FeB-type YPt, uniaxial strain ∥ [001]: +1.2% by PET-MAD-S 1.6 (machine-learned potential) → elastic strain energy 0.774 meV/atom, uniaxial tensile stress (negative in compression) 0.904 GPa